PBE run on TiS2, sheet (remark: doubtful: the gap is so narrow that the bands may be crossed or inverted) finished: calculated E_gap = 0.0 eV
PBE run on copper iron diselenide (CuFeSe2) (space group P3m1) finished: cell length a = 3.906 Å, cell parameter along the c axis = 6.525 Å, density ρ = 5.342 g/cm3, ⟨d_NN⟩ = 2.380 Å, shortest bond length from Se to its first coordination sphere = 2.343 Å, longest Se–neighbour distance in the first coordination sphere = 2.435 Å [observed: CuFeSe2 (eskebornite, Pm-3m): density = 5.35 g/cm³ (directly measured)]
r²SCAN run on HfWSi4 (space group Cmmm) finished: formation energy from the elements = -0.3 eV per atom
MACE-MPA-0+D3(BJ) (machine-learned potential) run on SnSSe (space group P2/m) (remark: without LO-TO splitting) finished: highest phonon wavenumber at q = 0 (without LO–TO splitting) = 291 cm⁻¹
PBEsol run on HfSSe, ultrathin sheet finished: lowest zone-center optical phonon frequency (negative if imaginary) = 110.2 cm⁻¹
GW (G0W0@LDA) run on 2H-tungsten(IV) selenide (remark: doubtful) finished: calculated E_gap = 1.2 eV [observed: band gap = 1.2 eV (2H, bulk, indirect)]
r²SCAN+rVV10 run on SnTeO4 (space group Pnma) finished: m_h* (harmonic average over directions) = 1.778 m_e
PBE run on Lu4AlNbO10 (space group Cc), -3.6% biaxial strain in the (100) plane finished: density ρ = 7.389 g/cm3, ⟨d_NN⟩ = 1.947 Å, shortest bond length from Nb to its first coordination sphere = 1.838 Å, longest Nb–neighbour distance in the first coordination sphere = 1.936 Å, lattice strain Δd/d_0 of the (100) planes = 2.475 %
PET-OMat-S (machine-learned potential) run on VTaO4 (space group P-4m2), P = 4.5 GPa finished: cell volume per atom = 10 A^3/atom
PBEsol run on HfZrCN (space group R3m), ε_biax = -1.2% in the (10-10) plane finished: electronic DOS in a window of about ±0.2 eV centered on the Fermi energy = 0.237 states/eV per atom, average electron speed at the Fermi level = 8.609 10⁵ m/s, strain-induced change in total energy = 6.323 meV per atom, avg. in-plane stress (+ = tension) = -7.028 GPa
rev-vdW-DF2 run on WReS4 (space group P-6m2) finished: cell volume per atom = 18 A^3/atom
PBE run on In2Sc3Al3N8 (space group Pm), lattice fixed to that of In2Ga3Al3N8 finished: ⟨d_NN⟩ = 1.943 Å, mean bond length between the Sc site and its 4 nearest neighbours = 2.054 Å
PBE run on W3Al (space group Immm), +1.2% uniaxial deformation along [001] finished: longest Al–neighbour distance in the first coordination sphere = 3.186 Å, strain averaged over the two transverse directions = -0.374 %
SevenNet-l3i5 (machine-learned potential) run on InWN2 (space group P63/mmc) finished: cell volume per atom = 12 A^3/atom
PBE+D3 run on Na2LuAgI6 (space group Fm-3m) finished: m_h* (harmonic average over directions) = 0.458 m_e
PET-MAD-S 1.6+D3(BJ) (machine-learned potential) run on SrPbTi2O6 (space group P4/mmm), P4/mmm configuration, 33% heteroatomic pairs (remark: doubtful: the cell's symmetry or starting geometry may have kept it from a lower structure) finished: cell volume per atom = 12 A^3/atom